## ScF3(100) at its fivefold site, ligand transfer F* + HBr → Br* + HF, which hands Br to a top Sc atom (originally bonded to 5 F), 1.62 nm² cell
r2SCAN+rVV10 results
remark: the saddle covers only a later part of the step; the saddle may be that of another motion
Bader charge of the reacting Sc at the TS: 2.24 e
Bader charge of the reacting F at the TS: -0.74 e
Bader charge of the reacting H at the TS: 0.75 e
Bader charge of the reacting Br at the TS: -0.66 e